First-principles data

formula	space group	system	method	remark	result
cubic AlAs (aluminum arsenide)	F-43m	uniaxial tension along [100] superimposed on a constant hydrostatic tensile stress of 2 GPa, other stress components relaxed, stress and strain relative to the hydrostatic state	DFT-r2SCAN	-	transverse strain (along [010], at 15% tensile strain) -3.2 %; transverse strain (along [010], at 17.5% tensile strain) -3.5 %; transverse strain (along [010], at 20% tensile strain) -3.7 %; transverse strain (along [010], at 22.5% tensile strain) -3.8 %; transverse strain (along [010], at 25% tensile strain) -3.9 %; transverse strain (along [010], at 27.5% tensile strain) -3.9 %
cyclo[CH2CH2CHCHCH]* → CpH* + H* on Rh(100)	-	-	RPBE//rev-vdW-DF2	not checked against measurements	reaction energy (each species adsorbed separately) -0.33 eV